{"formula": "WMoS2Se2", "sg": "No. 156", "case": "neutral sulfur antisite on the tungsten site, vs. pure elements, 24 atoms/cell", "xc": "PBE", "remark": "doubtful: it includes the strain energy of another functional's geometry", "E_form [eV]": 5.98}
{"formula": "CaFCl", "case": "neutral Ca vacancy (next to 6 Cl) in a sheet, 36-atom cell, from the pure elements", "xc": "PBE", "remark": "doubtful", "E_form [eV]": 8.84}
{"formula": "cubic Ca3PCl3", "case": "neutral chlorine vacancy defect, vs. pure elements, 28 atoms/cell", "xc": "MACE-MPA-0 (machine-learned potential)", "E_form [eV]": 4.26}
{"formula": "wurtzite ZnO", "sg": "No. 186", "case": "neutral oxygen self-interstitial, Zn-rich limit, 36-atom supercell", "xc": "r²SCAN", "remark": "doubtful: it includes the strain energy of another functional's geometry", "E_form [eV]": 4.75}